r2SCAN predicts that BaSn (space group Cmcm) has a product of resistivity and electron mean free path along the least favourable axis of 237 ×10⁻¹⁶ Ω m².

r2SCAN predicts that Sc2GaAl3 (space group Fmmm, #69) has an ε′(633 nm) of -0.22 and an imaginary part of the dielectric function at 633 nm of 20.

r2SCAN gives Sr2ZrO4 (space group Pbam, #55) an electron band mass of 0.79 mₑ.

r2SCAN gives Nb4MoFe (space group P4/mmm, #123) an average Bader volume of Nb of 16.4 Å³, an average Bader volume of Mo of 18.1 Å³ and an average Bader volume of Fe of 15.5 Å³.

r2SCAN gives IrCuCdH6 (space group C2) a shortest Ir–H distance of 1.67 Å, a shortest Cu–H distance of 1.74 Å and a shortest Cd–H distance of 2.15 Å.

r2SCAN gives CuPt4Se8 (space group F-43m, #216) a bulk elastic modulus of 67 GPa.

r2SCAN predicts that CeCuSn (space group P6_3mc, #186) has an orbital-resolved DOS at EF for Ce 5d (eV⁻¹ per Ce atom) of 0.058, an orbital-resolved DOS at EF for Ce 4f (eV⁻¹ per Ce atom) of 0.035, an orbital-resolved DOS at EF for Cu 3d (eV⁻¹ per Cu atom) of 0.010, an orbital-resolved DOS at EF for Sn 5s (eV⁻¹ per Sn atom) of 0.00 and an orbital-resolved DOS at EF for Sn 5p (eV⁻¹ per Sn atom) of 0.027.

r2SCAN predicts that PuRe2SiC (space group Cmcm, #63) has a product of resistivity and electron mean free path along the least favourable axis of 44.8 ×10⁻¹⁶ Ω m².